Simulation summary

* CsCu2MoBr8 (C2/m, No. 12): r²SCAN+U+rVV10 net moment 0.1 μB per atom
* Fe3GaC (R-3m): r²SCAN absorption of a small sphere in water (400 to 700 nm) 12 μm²/μm³, absorption of a small sphere in water (700 to 1350 nm) 6.2 μm²/μm³
* Sr(BrO3)2 (Cc, No. 9): r²SCAN + SOC r2SCAN gap with the coupling 4.87 eV
* Sr8GaAl2 (C2/m, No. 12): r²SCAN magnetisation 0.026 T, spin polarisation at Fermi level 91 %
* Tl2TmF5 (Immm, No. 71): r²SCAN mean Bader basin volume (Tl) 30.6 Å³, mean Bader basin volume (Tm) 12.2 Å³, mean Bader basin volume (F) 16.7 Å³
* La8CoCu2 (C2/m, No. 12): r²SCAN (remark: metallic, and in good metals electrons carry most of the heat) bulk over shear modulus 2.61, longitudinal sound speed 2.76 km/s, transverse sound speed 1.39 km/s, mean sound speed 1.56 km/s, Debye temperature 151 K, minimum lattice thermal conductivity 0.32 W/(m K)
* Cs3Tl2PuO6 (C2/m, No. 12): r²SCAN sizes of spin moments (with spin-orbit coupling, Pu) 1.06 μB, net spin moment (with spin-orbit coupling) 0.96 μB per formula unit
* Fe2NiZn (P4mm, No. 99): r²SCAN density 8.25 g/cm³
* BiMgGaS4 (Imma): r²SCAN elastic constant (C11) 118 GPa, elastic constant (C12) 43.2 GPa, elastic constant (C13) 52.9 GPa, elastic constant (C22) 120 GPa, elastic constant (C23) 57.3 GPa, elastic constant (C33) 110 GPa
* RbMnSbCl6 (P312, No. 149): r²SCAN+U+rVV10 shifted to the HSE06 gap onset of direct absorption at 1 per μm 4.34 eV, calculated onset above band gap 0.01 eV, onset of direct absorption at 10 per μm 4.41 eV, direct absorption at 589 nm 0.00 per μm, efficiency of an ideal solar cell 0.5 μm thick by direct absorption 0.0 %
* Y4MgAg2Zn (R-3m): r²SCAN resistivity times mean free path along worst axis 14.8 ×10⁻¹⁶ Ω m²
* KNa2ZnF5 (Immm, No. 71): r²SCAN electron density of states mass 0.55 m_e, effective density of conduction states at 300 K 1e+19 per cm³, distance to the next conduction band 3.70 eV, hole mass 2.2 m_e, hole density of states mass 7.0 m_e, effective density of valence states at 300 K 4.7e+20 per cm³
* Rb5InI6 (C2/m): r²SCAN+rVV10 energy above hull 15 meV/atom, cohesive energy 2.79 eV/atom, density 3.81 g/cm³, formation energy with spin-orbit coupling -1.482 eV/atom
* Pd8Al2Si (C2/m, No. 12): r²SCAN bulk modulus 163 GPa
* BaAl2Si2 (Pnma, No. 62): r²SCAN permittivity at 633 nm (ε1) 28, permittivity at 633 nm (ε2) 17
* KNiPuF6 (P312, No. 149): HSE06 sizes of the largest moments within atomic spheres (Pu) 4.38 μB, sizes of the largest moments within atomic spheres (Ni) 1.76 μB
* YMn4Al8 (I4/mmm, No. 139): r²SCAN energy of formation -0.4 eV per atom
* Sc2Cu2Zn (Immm, No. 71): r²SCAN colour CIELAB (L*) 80, colour CIELAB (a*) 2, colour CIELAB (b*) 12, colour CIELAB (C*) 12
* Rb3Hg2Br7 (Cmmm, No. 65): r²SCAN+rVV10 shifted to the HSE06 gap refractive index at long wavelengths 2.04, electronic permittivity 4.18, refractive index at 589 nm 2.38, birefringence at long wavelengths 0.024, birefringence at 589 nm 0.090, onset of direct absorption at 1 per μm 1.79 eV
* Rb2AgAlAs2 (Ibam, No. 72): r²SCAN+rVV10 shifted to the HSE06 gap calculated onset above band gap 0.26 eV, onset of direct absorption at 10 per μm 2.51 eV, direct absorption at 589 nm 4.0 per μm, efficiency of an ideal solar cell 0.5 μm thick by direct absorption 25.5 %
* SrLaCuTeS2 (Cmcm, No. 63): r²SCAN+rVV10 field gradient Vzz (Te) -12.1 ×10²¹ V/m², field gradient's asymmetry (Te) 0.14, field gradient Vzz (S) 4.84 ×10²¹ V/m², field gradient's asymmetry (S) 0.17, quadrupole coupling size (S) 8.12 MHz, highest NQR line (S) 4.08 MHz
* Ba2CdNpO6 (P21/c): r²SCAN sizes of spin moments (with spin-orbit coupling, Np) 0.95 μB
* KNpO4 (P21/c): r²SCAN volume 17 Å³ per atom
* Zr5Cu3 (P4/mmm, No. 123): r²SCAN volume 19 Å³ per atom